Simulation summary

Crystal; System; Theory; Remark; Result
bulk GaSb (F-43m) in which Ge substitutes for 6.25% of the Ga (N_Ge = 1.1×10²¹ cm⁻³); periodically repeated neutral impurity, at the pure host's r2SCAN+rVV10 lattice constants, SOC not included; LAK on r²SCAN geometries; not checked against measurements; number of conduction-band electrons per donor 1
InGaZnO4 (R3m) with Ta on 6.25% of the Zn sites (7.7×10²⁰ cm⁻³); crystal with Ga and Zn in separate layers, periodic array of neutral dopants, at the undoped r2SCAN lattice, site symmetry m, no spin-orbit coupling; LAK on r²SCAN geometries; not checked against measurements; number of conduction-band electrons per donor 3
HfS2 (P-3m1) with 11.1% of the Hf sites occupied by Ta (1.7×10²¹ cm⁻³); bulk layered compound, periodic impurities in the neutral charge state, lattice vectors from r2SCAN+rVV10 before doping, SOC off; LAK on r²SCAN+rVV10 geometries; "not checked against measurements; one dopant per cell can't show mixed charge states"; number of conduction-band electrons per donor 1
α-Ga2O3 (R-3c) containing 1.3×10²¹ cm⁻³ substitutional Si on Ga sites (3.12% site fraction); without spin-orbit coupling, periodic arrangement of neutral dopant atoms, undoped bulk r2SCAN cell dimensions; HSE06 on r²SCAN geometries; not checked against measurements; "number of conduction-band electrons per donor 1; calculated host bandgap before doping 4.616 eV"
AlSb (F-43m) with Se on 6.25% of the Sb sites (1.1×10²¹ cm⁻³); periodic array of neutral dopants, at the undoped r2SCAN+rVV10 lattice, no spin-orbit coupling; TASK on r²SCAN geometries; "not checked against measurements; one dopant per cell can't show mixed charge states"; number of conduction-band electrons per donor 1
bulk GaSb (F-43m) in which S substitutes for 6.25% of the Sb (N_S = 1.1×10²¹ cm⁻³); periodically repeated neutral impurity, at the pure host's r2SCAN+rVV10 lattice constants, SOC not included; TASK on r²SCAN geometries; not checked against measurements; number of conduction-band electrons per donor 1
Cl-doped ZnSe (F-43m, 6.9×10²⁰ cm⁻³, 3.12% of Se sites substituted); without spin-orbit coupling, periodic arrangement of neutral dopant atoms, undoped bulk r2SCAN cell dimensions; DFT (r2SCAN); not checked against measurements; number of conduction-band electrons per donor 1
InGaZnO4 (R3m) with Ge on 4% of the Zn sites (4.9×10²⁰ cm⁻³); crystal with Ga and Zn in separate layers, periodic array of neutral dopants, at the undoped r2SCAN lattice, no spin-orbit coupling; DFT (r2SCAN); not checked against measurements; number of conduction-band electrons per donor 2